Within LDA, InGa$_5$Te$_3$Se$_3$ (Cm) is found to have an atomic volume of 27.3 Å3/atom.
KRbCdSiS$_4$ (I222) was studied in r2SCAN, where its atomic volume equals 25.3 Å3/atom.
A Zn atom occupying a Ga lattice site in Ca$_5$Ga$_2$Al (Fmmm) (substituted fraction x = 1/8) was studied in PET-MAD-S 1.6 (machine-learned potential), where its energy of substitution equals 0.62 eV.
A (0 1 0)-oriented surface of Ir$_3$Zn$_2$Ga (Cmmm) (19.1 Å thick) was studied in r2SCAN, where its surface formation energy equals 2.06 J/m².
Within GAM, a (0 1 0)-oriented surface of NaLiTe (Pnma) (11.4 Å thick) is found to have a conduction band minimum below the vacuum level of 2.73 eV.
Sb substituting for Te (site 1 of 2) in Zn4STe3 (Amm2) (1 in 12) was studied in r2SCAN, where its energy of substitution equals 1.61 eV.
Within HSE06, Be$_2$SnGeAs$_4$ (I$\bar{4}$) is found to have a calculated largest energy gap near the Fermi level of 1.323 eV and a calculated HOMO-LUMO energy gap ΔE$_{HL}$ of 1.323 eV.
Within HSE06, the (11-20) surface of MoNiCu (P-6m2) (10.2 Å film) (remark: doubtful: it includes the strain energy of another functional's geometry) is found to have a surface formation energy of 2.66 J/m².
Within r2SCAN, a (1 0 0)-oriented surface of MnN (I4/m) (11.1 Å thick) (remark: doubtful) is found to have a DOS near E$_F$ (about ±0.2 eV) of 0.416 states/eV per atom, a spin polarization ratio near the Fermi energy of 11.96 % and a highest spin moment of any atom of 3.335 Bohr magnetons.
Within HSE06, a neutral vacant P site (site 1 of 4) in Ga$_6$AlN$_3$P$_4$ (R3m) (42-site supercell) is found to have a calculated HOMO-LUMO energy gap ΔE$_{HL}$ of 0.000 eV.
A neutral vacant Ru site in RuCo$_3$ (P$\bar{6}$m2) (36-site supercell) was studied in r2SCAN, where its DOS near E$_F$ (about ±0.4 eV) equals 1.008 states/eV per atom, its spin polarization ratio near the Fermi energy equals -38.05 % and its highest spin moment of any atom equals 1.939 Bohr magnetons.
The (001) surface of Pt2Ag3 (I4/mmm) (10.3 Å film) was studied in HSE06 (remark: doubtful: it includes the strain energy of another functional's geometry), where its surface formation energy equals 0.89 J/m².